First-principles data

cubic Ba₂SrWO₆ (space group Fm3̄m), cell parameters taken from Ba₂SrSeO₆ by r2SCAN -> lowest zone-center optical phonon frequency (negative if imaginary) -159.2 cm⁻¹, ⟨ε_∞⟩ 4.185, isotropically averaged refractive index n(λ → ∞) 2.046, birefringence (n_e − n_o) 0.000
trigonal V₂SiMoC₄ (space group P3m1) by PET-OMat-S (machine-learned potential) -> lowest zone-center optical phonon frequency (negative if imaginary) 62.14 cm⁻¹
orthorhombic CsZn₂ (space group Imma) by PBEsol -> lowest zone-center optical phonon frequency (negative if imaginary) -44.66 cm⁻¹
monoclinic PtCl₂Br₂ (space group P2/m) by rVV10 -> lowest zone-center optical phonon frequency (negative if imaginary) 53.57 cm⁻¹
CrB-type VB (space group Cmcm), -1.2% biaxial strain in the (100) plane by optB88-vdW -> lowest zone-center optical phonon frequency (negative if imaginary) 270.6 cm⁻¹
orthorhombic zirconium molybdate, uniaxial [001] strain of +1% by PBEsol -> lowest zone-center optical phonon frequency (negative if imaginary) 29.45 cm⁻¹, ⟨ε_∞⟩ 3.746, isotropically averaged refractive index n(λ → ∞) 1.935
Na2HgCl4 (space group Cmmm) by r2SCAN -> lowest zone-center optical phonon frequency (negative if imaginary) 39.42 cm⁻¹, ⟨ε_∞⟩ 2.888, isotropically averaged refractive index n(λ → ∞) 1.699
trigonal Hf₂Zr₂S₃Se₅ (space group P3m1), (0001)-plane biaxial strain: +3% by r2SCAN+D3(BJ) -> lowest zone-center optical phonon frequency (negative if imaginary) 14.97 cm⁻¹